Computed values

RPBE run on interfacial Cr in the Cu(111)/Ta-TaN(0001) coincidence interface (Ta-terminated TaN, WC structure type), area per solute 0.66 nm², supercell with 4:3 surface cells, rotation angle 30°, in-plane strains in TaN of -0.6% and -0.6% (remark: not checked against measurements; an idealized interface, with no sites tried inside the TaN) finished: segregation energy from a substitutional site in bulk Cu (negative if bound) (most stable site) = -0.19 eV